| crystal | space group | system | theory | result |
|---|---|---|---|---|
| hexagonal intermetallic RbSnBi | P6<sub>3</sub>mc | - | optPBE-vdW | calculated energy gap between occupied and unoccupied states 0.172 eV |
| tetragonal ordered InAs<sub>0.875</sub>Sb<sub>0.125</sub> | I-42m | Sn<sub>In</sub> (next to 3 As and 1 Sb), 1 in 16 | DFT-PBEsol | calculated energy gap between occupied and unoccupied states 0.000 eV |
| rhombohedral strontium bismuth aluminum oxide (SrBi<sub>2</sub>Al<sub>2</sub>O<sub>7</sub>) | R32 | Sn<sub>Bi</sub>, 1 in 8 | DD-RSH-CAM | calculated energy gap between occupied and unoccupied states 3.424 eV; total spin moment per cell 1 μ_B; largest single-site spin moment (m<sub>max</sub>) 0.335 μ_B |
| orthorhombic zirconium palladium germanide (ZrPdGe) | Pnma | Ti<sub>Zr</sub>, 12.5% Ti | DFT-PBEsol | calculated energy gap between occupied and unoccupied states 0.000 eV |
| trigonal barium calcium silver arsenide (BaCaAg<sub>2</sub>As<sub>2</sub>) | P-3m1 | Zn<sub>Ag</sub>, 1 in 8 | DFT-r2SCAN | calculated energy gap between occupied and unoccupied states 0.000 eV |
| orthorhombic ordered In<sub>0.5</sub>Al<sub>0.5</sub>N | Pmn2<sub>1</sub> | neutral V<sub>N</sub> (site 2 of 4), 32-atom cell | DSH | calculated energy gap between occupied and unoccupied states 0.000 eV |
| monoclinic divanadium pentoxide | P2<sub>1</sub>/c | N<sub>O</sub> (site 3 of 3), 10% N | HSE06+D3(BJ) | calculated energy gap between occupied and unoccupied states 1.929 eV; total spin moment per cell 1 μ_B; largest single-site spin moment (m<sub>max</sub>) 0.580 μ_B |
| cubic uranium palladium antimonide (U<sub>3</sub>Pd<sub>3</sub>Sb<sub>4</sub>) | I-43d | - | DFT-r2SCAN | calculated energy gap between occupied and unoccupied states 0.092 eV |